First-principles data

hybrid DFT (HSE06) gives FeSi-type chromium monosilicide (ε_[110] = -4.5%, uniaxial) an electronic DOS in a window of about ±0.2 eV centered on the Fermi energy of 0.414 states/eV per atom. DFT (PBEsol) gives intermetallic Rh₃Co (Pm-3m) (ε_[110] = -1.5%, uniaxial) an orbital contribution to the magnetic moment of the most magnetic element of 0.083 μ_B, an energy difference ΔE with respect to the unstrained lattice of 3.901 meV atom⁻¹ and a uniaxial stress σ (positive in tension) of -6.187 GPa.